Be2S3SeZn2 (P3m1) by SevenNet-0 (machine-learned potential) => frequency of the lowest Γ-point optical mode (negative values denote imaginary frequencies) 60.82 1/cm
FeLaS3 (R3m), P = 3 GPa by GGA-PBE => magnetic moment 0.00 Bohr magnetons per atom
Cd3Mg3P4 (P-42m) by PET-OMat-S (machine-learned potential) => formation enthalpy -0.18 eV atom⁻¹
wurtzite AlP (P63mc) by GW (G0W0@LDA) => calculated E_g (direct) 3.225 eV; vs measured: AlP (F-43m): smallest direct gap 3.6 eV (298 K, at zone centre)
Co2FeIn (P4/mmm), in the Co2FeAl lattice by GGA-PBE => average v_F 4.672 10⁵ m/s, maximum atom-resolved spin moment 2.717 μB
MoSe2Te2W (P-6m2), biaxially strained by +1.2% in the (0001) plane by DFT-LDA => strain energy E_s 3.821 meV atom⁻¹, ⟨σ_∥⟩ (tension positive) 2.349 GPa
Ti3GeO8 (P3m1), -1% biaxial strain in the (11-20) plane by GGA-PBEsol => strain perpendicular to the (11-20) plane 1.365 %
HfN4Nb2Ti (P2/m) by PET-MAD-S 1.6 (machine-learned potential) => average volume per atom 10.7 A^3/atom
S2SnZn (P4mm) by DFT-LDA => DOS near E_F (about ±0.2 eV) 0.196 states/eV per atom, average v_F 4.326 10⁵ m/s
HfZr5N6 (Pmmm), +1.8% shear strain between [010] and [100] by GGA-PBEsol => DOS near E_F (about ±0.4 eV) 0.314 states/eV per atom, strain energy E_s 1.620 meV atom⁻¹, stress in shear 2.356 GPa
HfSnSe4, sheet, on the lattice of HfSnS4 by PW91 (remark: doubtful) => DOS near E_F (about ±0.2 eV) 0.198 states/eV per atom
C2HfN2Ta3 (P3m1), under uniaxial strain of -2.4% in the [0001] direction, other dimensions fixed by SevenNet-l3i5 (machine-learned potential) => strain energy E_s 10.88 meV atom⁻¹, uniaxial normal stress (compression negative) -12.63 GPa
BC3CoSc3 (Cm), under uniaxial strain of -1.5% in the [100] direction by DFT-LDA => calculated band gap 0.00 eV
BaSb2 (Cmmm) by PET-OMat-S (machine-learned potential) => relative total energy (P21/m phase taken as zero) 80.16 meV atom⁻¹
BiGeSbTe4, nanosheet by GGA-PBEsol => a-axis lattice constant 4.226 Å, mean nearest-neighbour distance 2.971 Å, thickness excluding van der Waals radii 11.04 Å
Hg4MgS5 (I-4), under uniaxial strain of +1.5% in the [110] direction by r²SCAN+rVV10 => calculated E_g (direct) 0.504 eV
CoRu (P4/nmm) by GGA-PBEsol (remark: without LO-TO splitting) => highest optical phonon frequency at Γ 252 1/cm
lithium arsenide (P6_3/mmc), in the Li3Sb lattice by GGA-PBE (remark: without LO-TO splitting) => highest optical phonon frequency at Γ 371 1/cm
Al2NiRu (P4/mmm), [100]–[001] shear strain: +3% by MACE-MPA-0 (machine-learned potential) => frequency of the lowest Γ-point optical mode (negative values denote imaginary frequencies) 149.5 1/cm
HfS4Ti (I-4m2), biaxially strained by +1.5% in the (100) plane by HSEsol => calculated band gap 0.54 eV
cubic barium zirconate (Pm-3m), initial space group Amm2 by GGA-PBE => calculated E_g (direct) 3.405 eV; vs measured: smallest direct gap 5.3 eV (cubic perovskite, Γ-Γ)
Al2AsP (Cm) by GGA-PBE (remark: doubtful) => CBM effective mass 0.33 m₀
wurtzite InN (P63mc), -2.25% biaxial strain in the (10-10) plane by GGA-PBEsol => calculated band gap 0.00 eV; vs measured: unstrained InN (P63mc): band gap 0.7 eV (300 K, direct)
GeO4Ti (F-43m) by MS2 (remark: doubtful) => CBM effective mass 2.03 m₀